formula  space group  system  functional  result
ScPdZnAl  F-43m  -  PW91  mean density of states in a window of roughly ±0.2 eV centred on EF 0.433 states/eV per atom; ⟨vF⟩ 5.366 10⁵ m/s
NaAuTe  P63/mmc  Sb substituting for Te, 1 in 8  MACE-MPA-0 (machine-learned potential)  substitution energy E_sub 0.6 eV
Mo2S2SeTe  P3m1  neutral Se antisite on the Mo site (Se_Mo) (next to 3 S and 3 Te), supercell size: 24 atoms, reference: pure elements  rev-vdW-DF2  formation energy E_f 4.3 eV
WN2  P63/mmc  (11-20) surface, 5.9 Å film  PBE  mean nearest-neighbour distance 1.577 Å; film thickness t from the outermost nuclear positions 4.369 Å; minimum nearest-neighbour distance 1.324 Å